DFT results

formula & theory & result \\
\hline
D024 DyAl3 & DFT-r2SCAN & −ΔE for reaction with Mg(s) 0.00 eV per Mg atom; first-step mass gain due to Mg uptake 0.0 % \\
Os/Ga2AsSb(001) & DFT-r2SCAN & interface energy per unit area 1.68 J m⁻² \\